DFT results

According to RPBE//r2SCAN+rVV10, the reaction O-Co(acac)2* + H2O → O-Co(OH)(acac)* + Hacac (co-reactant's ligand exchange; following O-H* + Co(acac)3 → O-Co(acac)2* + Hacac; the grafted Co is bonded to one O and one OH of the surface) on α-cristobalite SiO2(101) with single silanols (one OH per surface Si) at 4.9 per nm² (1.63 nm² slab cell) (remark: r2SCAN+rVV10 missed its lab check on barriers; a lower path may exist; a spin crossing wasn't calculated) has an activation energy with respect to the adsorbed reactant of 1.15 eV and an energy barrier of the reverse surface reaction, from adsorbed products of 0.01 eV.